First-principles data

We ran r2SCAN on the (001) surface of Zr2Ag [I4/mmm] (ending in Ag over Zr and, on the other side, ending in Zr over Zr) and found that its averaged surface energy E_surf is 1.37 J m⁻² and its tensile surface stress averaged over both faces and all in-plane directions is 1.7 N/m.

We ran RPA+ on HSE06's orbitals on copper interstitial migration in HfO2 (polar orthorhombic, q = +1) (remark: this method missed its lab check) and found that its migration energy along the [0 0 1] direction is 1.18 eV.

We ran r2SCAN+U on the (001) surface of Zn2Fe(PO4)2·4H2O [P21/c] (ending in O (out of PO) over O, H, P (out of PO) and H, from the bulk band edges) and found that its EA is 3.44 eV.

We ran r2SCAN on the (0 0 1) face of tetragonal ZnAu2AgMg2Sc2 [P-4m2] (ScMg-terminated, with AgAu beneath) and found that its vacuum work function is 3.33 eV.

We ran HSE06 on the (10-11) face of trigonal WSc2Ba3O9 [P-3m1] (ScO2-terminated, with BaO beneath, from the bulk band edges) and found that its EA is 1.11 eV.

We ran r2SCAN with HSE06 band edges on zinc-site chromium (Cr(Zn)) in tetragonal InZn2CuSe4 [I-42m] and found that its zero-phonon energy for electron capture at a centre of charge +1 is 0.85 eV, its relaxation energy E_rel (electron capture, initial charge +1) is 0.16 eV, its mean phonon energy E_ph for capture of an electron by the +1 charge state is 21 meV, its HR factor S, lower limit (e⁻ capture, charge state +1) is 7.5, its classical NMP barrier (e⁻ capture, initial charge state +1) is 0.75 eV and its emission maximum assuming radiative electron capture by a center of charge +1 is 0.69 eV.

When the (0 0 1) face of tetragonal NiCoCaSi2 [I-4m2] (terminated by half a plane of Ca, with Si beneath) is calculated with r2SCAN, the site-projected magnetic moment of the outermost Co atoms is 0.96 Bohr magnetons.

When the (1 0 0) face of orthorhombic Ni4Zr2ScSi4 [Immm] (Ni4Zr2ScSi4-terminated, with Ni4Zr2ScSi4 beneath) is calculated with r2SCAN, the vacuum work function is 4.32 eV.

We ran r2SCAN on a randomly substituted solid solution of CaRuxRh1−xO3 (x = 0.25) [Pnma] and found that its mean separation between nearest-neighbor ruthenium and oxygen atoms is 1.96 angstrom and its mean separation between nearest-neighbor rhodium and oxygen atoms is 2.01 angstrom.

We ran r2SCAN on the (2 1 0) face of orthorhombic NiCrP [Pnma] (P-terminated, with Cr beneath) and found that its site-projected magnetic moment of the outermost Cr atoms is 3.12 Bohr magnetons.

We ran HSE06 on a randomly substituted solid solution of Mo(Se1−xTex)2 (x = 0.3665) [P6_3/mmc] and found that its energy separation between the VBM and the lowest conduction band at the K point is 1.63 eV.

We ran r2SCAN+rVV10 on rhombohedral UHTeBr [R3m] and found that its average volume per atom is 24.2 Å^3/atom.